1. a-SiO2 slab with 4.1 surface OH per nm², reaction [CH3O3S]* + HfCp(NMe2)3 → NMe2* + [CH3O3S]Hf(C5H5)(NMe2)2 (HfCp(NMe2)3 = (cyclopentadienyl)tris(dimethylamido)hafnium) at a full inhibitor layer of methanesulfonic acid (bound by MeSO3H + OH* → CH3SO3* + H2O; 3.4 per nm²), less one molecule per cell,, in-plane cell area 1.45 nm², pressure of the gas 10 Pa: transition-state theory on optB88-vdW//r2SCAN+rVV10 (remark: not checked against measurements; one patch of a glass that a learned potential made; the slab has a lower form; with estimated vibrations) base-10 logarithm of the per-site net rate in s⁻¹ at 150 °C, assuming no competing reactions -4.9, base-10 logarithm of the per-site net rate in s⁻¹ at 250 °C, assuming no competing reactions -5.2, base-10 logarithm of the per-site net rate in s⁻¹ at 350 °C, assuming no competing reactions -5.4
2. wurtzite CoO(0001) with 5.7 bridging OH per nm² (a model of cobalt's native oxide), reaction C5H7O2* + H* → Hacac at a full inhibitor layer of acetylacetone (enol) (bound by Hacac + OH* → C5H7O2* + H2O; 2.8 per nm²), 1.40 nm² cell: transition-state theory on HSE06-D3(BJ)//r2SCAN+rVV10 (remark: r2SCAN+rVV10 missed its lab check on layers' densities and losses) base-10 logarithm of the per-site net rate in s⁻¹ at 150 °C, assuming no competing reactions -18.7, base-10 logarithm of the per-site net rate in s⁻¹ at 250 °C, assuming no competing reactions -11.6, base-10 logarithm of the per-site net rate in s⁻¹ at 350 °C, assuming no competing reactions -6.8, base-10 logarithm of the per-site net rate in s⁻¹ at 450 °C, assuming no competing reactions -3.4
3. β-Si3N4(0001) with 6.0 OH and 6.0 NH per nm², reaction O-H* + MoOF4 → O-MoOF3* + HF, 1.50 nm² cell, gas at 10 Pa: transition-state theory on optB88-vdW//r2SCAN+rVV10 (remark: r2SCAN+rVV10 missed its lab check on sticking probabilities; from a constrained structure, not a true saddle; includes a surface proton's move; the slab has a lower form; with estimated vibrations) base-10 logarithm of the per-site net rate in s⁻¹ at 150 °C, assuming no competing reactions -0.7, base-10 logarithm of the per-site net rate in s⁻¹ at 250 °C, assuming no competing reactions -0.4, base-10 logarithm of the per-site net rate in s⁻¹ at 350 °C, assuming no competing reactions -0.3, base-10 logarithm of the per-site net rate in s⁻¹ at 450 °C, assuming no competing reactions -0.2
4. a-InGaZnO4 slab with 6.9 surface OH per nm², reaction O-[C3H9Si]* + MoO2Cl2 → O-MoO2Cl* + [C3H9Si]Cl at a full inhibitor layer of (dimethylamino)trimethylsilane (bound by SiMe3(NMe2) + H* → SiC3H9* + C2H7N; 3.4 per nm²), in-plane cell area 1.16 nm², pressure of the gas 10 Pa: transition-state theory on r2SCAN+rVV10 (remark: not checked against measurements; one patch of a glass that a learned potential made; the slab has a lower form; with estimated vibrations) base-10 logarithm of the per-site net rate in s⁻¹ at 250 °C, assuming no competing reactions -19.6, base-10 logarithm of the per-site net rate in s⁻¹ at 400 °C, assuming no competing reactions -15.8, base-10 logarithm of the per-site net rate in s⁻¹ at 550 °C, assuming no competing reactions -13.3
5. a-TiO2 slab with 4.1 surface OH per nm², reaction [C2H3O2]* + Ru(tmm)(CO)3 → [C2H3O2]Ru(tmm)(CO)2* + CO (Ru(tmm)(CO)3 = tricarbonyl(trimethylenemethane)ruthenium) at a full inhibitor layer of acetic acid (bound by AcOH + OH* → C2H3O2* + H2O; 4.1 per nm²), in-plane cell area 1.46 nm², pressure of the gas 10 Pa: transition-state theory on r2SCAN+rVV10 (remark: not checked against measurements; an unconfirmed saddle; one patch of a glass that a learned potential made; with estimated vibrations) base-10 logarithm of the per-site net rate in s⁻¹ at 150 °C, assuming no competing reactions -15.5, base-10 logarithm of the per-site net rate in s⁻¹ at 250 °C, assuming no competing reactions -12.7, base-10 logarithm of the per-site net rate in s⁻¹ at 350 °C, assuming no competing reactions -10.8
6. bare Mo(110), reaction GaCl3 → GaCl2* + Cl* at a full inhibitor layer of aniline (bound by aniline → C6H6N* + ½ H2; 2.6 per nm²), 1.54 nm² cell, gas at 10 Pa: transition-state theory on rev-vdW-DF2//r2SCAN+rVV10 (remark: not checked against measurements; from a constrained structure, not a true saddle; the inhibitors move aside, over an unknown barrier; the product can fall back, so it assumes a further step that takes 1 s; with estimated vibrations) base-10 logarithm of the per-site net rate in s⁻¹ at 150 °C, assuming no competing reactions -4.6, base-10 logarithm of the per-site net rate in s⁻¹ at 250 °C, assuming no competing reactions -4.8, base-10 logarithm of the per-site net rate in s⁻¹ at 350 °C, assuming no competing reactions -6.1
7. bare TiN(100), reaction HfCl4 → HfCl3* + Cl* at a full inhibitor layer of bis(dimethylamino)dimethylsilane (bound by SiMe2(NMe2)2 → SiC4H12N* + C2H6N*; 1.1 per nm²), 1.78 nm² cell, gas at 10 Pa: transition-state theory on rev-vdW-DF2//r2SCAN+rVV10 (remark: not checked against measurements; includes a rearrangement of the surface; its electronic state is in doubt; other bonds change too; the product can fall back, so it assumes a further step that takes 1 s; with estimated vibrations) base-10 logarithm of the per-site net rate in s⁻¹ at 150 °C, assuming no competing reactions -4.1, base-10 logarithm of the per-site net rate in s⁻¹ at 250 °C, assuming no competing reactions -3.1, base-10 logarithm of the per-site net rate in s⁻¹ at 350 °C, assuming no competing reactions -2.4
8. Ru(0001) (clean surface), reaction [C8H10N]* + Ru(EtCp)2 → EtCp* + [C8H10N]Ru(EtCp)* (Ru(EtCp)2 = bis(ethylcyclopentadienyl)ruthenium) at a full inhibitor layer of N,N-dimethylaniline (bound by PhNMe2 → C8H10N* + ½ H2; 1.9 per nm²), in-plane cell area 1.57 nm², pressure of the gas 10 Pa: transition-state theory on rev-vdW-DF2//r2SCAN+rVV10 (remark: not checked against measurements; a structure isn't fully relaxed; from a constrained structure, not a true saddle; the final products' energy is unknown; with estimated vibrations) base-10 logarithm of the per-site net rate in s⁻¹ at 150 °C, assuming no competing reactions -69.5, base-10 logarithm of the per-site net rate in s⁻¹ at 250 °C, assuming no competing reactions -56.6, base-10 logarithm of the per-site net rate in s⁻¹ at 350 °C, assuming no competing reactions -47.7
9. Cu2O(100) with 5.6 bridging OH per nm² (a model of copper's native oxide), reaction Ru(tmm)(CO)3 → Ru(tmm)(CO)2* + CO (Ru(tmm)(CO)3 = tricarbonyl(trimethylenemethane)ruthenium) at a full inhibitor layer of butylphosphonic acid (bound by BuPO3H2 + OH* → PC4H10O3* + H2O; 5.6 per nm²), less one molecule per cell,, 1.43 nm² cell, gas at 10 Pa: transition-state theory on rev-vdW-DF2//r2SCAN+rVV10 (remark: not checked against measurements; a structure isn't fully relaxed; a surface atom is drawn up, over an unknown barrier; from a constrained structure, not a true saddle; the final products' energy is unknown; the reference layer relaxed to a lower form; with estimated vibrations) base-10 logarithm of the per-site net rate in s⁻¹ at 150 °C, assuming no competing reactions -44.7, base-10 logarithm of the per-site net rate in s⁻¹ at 250 °C, assuming no competing reactions -36.4, base-10 logarithm of the per-site net rate in s⁻¹ at 350 °C, assuming no competing reactions -30.8
10. W(110) (clean surface), reaction Ta(NMe2)5 → Ta(NMe2)4* + NMe2* (Ta(NMe2)5 = pentakis(dimethylamido)tantalum) at a full inhibitor layer of (dimethylamino)trimethylsilane (bound by SiMe3(NMe2) → SiC5H14N* + ½ H2; 2.0 per nm²), in-plane cell area 1.48 nm², pressure of the gas 10 Pa: transition-state theory on optB88-vdW//r2SCAN+rVV10 (remark: not checked against measurements; a product has no bond to the surface, and might desorb; the inhibitors move aside, over an unknown barrier; with estimated vibrations) base-10 logarithm of the per-site net rate in s⁻¹ at 150 °C, assuming no competing reactions -29.4, base-10 logarithm of the per-site net rate in s⁻¹ at 250 °C, assuming no competing reactions -25.0, base-10 logarithm of the per-site net rate in s⁻¹ at 350 °C, assuming no competing reactions -22.0
11. hydroxylated m-ZrO2(-111) with 4.5 bridging OH/nm², reaction O-H* + HfCl4 → O-HfCl3* + HCl at a full inhibitor layer of butylphosphonic acid (bound by BuPO3H2 + OH* → PC4H10O3* + H2O; 4.5 per nm²), in-plane cell area 1.33 nm², pressure of the gas 10 Pa: transition-state theory on optB88-vdW//r2SCAN+rVV10 (remark: not checked against measurements; from a constrained structure, not a true saddle; the final products' energy is unknown; the reference layer relaxed to a lower form; with estimated vibrations) base-10 logarithm of the per-site net rate in s⁻¹ at 150 °C, assuming no competing reactions -44.9, base-10 logarithm of the per-site net rate in s⁻¹ at 250 °C, assuming no competing reactions -34.8, base-10 logarithm of the per-site net rate in s⁻¹ at 350 °C, assuming no competing reactions -29.2
12. a-HfO2 slab with 6.7 surface OH per nm², reaction OH* + EtOH → OEt* + H2O (EtOH = ethanol), in-plane cell area 1.19 nm², pressure of the gas 10 Pa: transition-state theory on ωB97M-V//r2SCAN+rVV10 (remark: r2SCAN+rVV10 missed its lab check on sticking probabilities; one patch of a glass that a learned potential made) base-10 logarithm of the per-site net rate in s⁻¹ at 150 °C, assuming no competing reactions 4.1, base-10 logarithm of the per-site net rate in s⁻¹ at 250 °C, assuming no competing reactions 4.1, base-10 logarithm of the per-site net rate in s⁻¹ at 350 °C, assuming no competing reactions 3.9, base-10 logarithm of the per-site net rate in s⁻¹ at 450 °C, assuming no competing reactions 3.6
13. amorphous Al2O3 with 7.2 OH per nm², reaction O-H* + HfI4 → O-HfI3* + HI, 1.11 nm² cell, gas at 10 Pa: transition-state theory on optB88-vdW//r2SCAN+rVV10 (remark: r2SCAN+rVV10 missed its lab check on sticking probabilities; a higher saddle may lie on the way; a lower path may exist; includes a surface proton's move; one patch of a glass that a learned potential made; other bonds change too; the slab has a lower form) base-10 logarithm of the per-site net rate in s⁻¹ at 150 °C, assuming no competing reactions 2.8, base-10 logarithm of the per-site net rate in s⁻¹ at 250 °C, assuming no competing reactions 3.9, base-10 logarithm of the per-site net rate in s⁻¹ at 350 °C, assuming no competing reactions 3.9, base-10 logarithm of the per-site net rate in s⁻¹ at 450 °C, assuming no competing reactions 3.9
14. bare Cu(111), reaction Hf(NMe2)4 → Hf(NMe2)3* + NMe2* (Hf(NMe2)4 = tetrakis(dimethylamido)hafnium) at a full inhibitor layer of 1-hexyne (bound by BuCCH → C6H9* + ½ H2; 6.1 per nm²), 1.48 nm² cell, gas at 10 Pa: transition-state theory on optB88-vdW//r2SCAN+rVV10 (remark: not checked against measurements; a surface atom is drawn up, over an unknown barrier; from a constrained structure, not a true saddle; its electronic state is in doubt; the final products' energy is unknown; with estimated vibrations) base-10 logarithm of the per-site net rate in s⁻¹ at 150 °C, assuming no competing reactions -45.4, base-10 logarithm of the per-site net rate in s⁻¹ at 250 °C, assuming no competing reactions -37.8, base-10 logarithm of the per-site net rate in s⁻¹ at 350 °C, assuming no competing reactions -32.5
15. bare C54-TiSi2(001), reaction MoOF4 → MoF4* + O* (with further changes of bonds), 1.57 nm² cell, gas at 10 Pa: transition-state theory on optB88-vdW//r2SCAN+rVV10 (remark: r2SCAN+rVV10 missed its lab check on sticking probabilities; a higher saddle may lie on the way; a lower path may exist; a lower, reacted state exists; a structure isn't fully relaxed; its electronic state is in doubt; other bonds change too; the slab has a lower form; with estimated vibrations) base-10 logarithm of the per-site net rate in s⁻¹ at 150 °C, assuming no competing reactions 4.3, base-10 logarithm of the per-site net rate in s⁻¹ at 250 °C, assuming no competing reactions 4.2, base-10 logarithm of the per-site net rate in s⁻¹ at 350 °C, assuming no competing reactions 4.2, base-10 logarithm of the per-site net rate in s⁻¹ at 450 °C, assuming no competing reactions 4.2
16. amorphous Si2N2O surface terminated with 1.7 NH2, 3.4 OH and 3.4 NH groups per nm², reaction N-H* + AsH3 → N-AsH2* + H2, in-plane cell area 1.18 nm², pressure of the gas 10 Pa: transition-state theory on HSE06-D3(BJ)//r2SCAN+rVV10 (remark: r2SCAN+rVV10 missed its lab check on sticking probabilities; its edge-sharing tetrahedra may be unusually reactive; one patch of a glass that a learned potential made; the slab has a lower form; with estimated vibrations) base-10 logarithm of the per-site net rate in s⁻¹ at 150 °C, assuming no competing reactions -22.3, base-10 logarithm of the per-site net rate in s⁻¹ at 250 °C, assuming no competing reactions -17.8, base-10 logarithm of the per-site net rate in s⁻¹ at 350 °C, assuming no competing reactions -14.8, base-10 logarithm of the per-site net rate in s⁻¹ at 450 °C, assuming no competing reactions -12.6